compound; symmetry; system; theory; remark; highest zone-center phonon [cm⁻¹]
Cd2PI; R3m; -1% isotropic strain within the (0001) plane; LDA; without LO-TO splitting; 308
C7Si5; P3m1; -; SevenNet-l3i5 (machine-learned potential); without LO-TO splitting; 1148